VK2Cl3F (Immm), NM calculation by TM => D(E) averaged from about 0.4 eV below to about 0.4 eV above E_F 0.802 states/eV per atom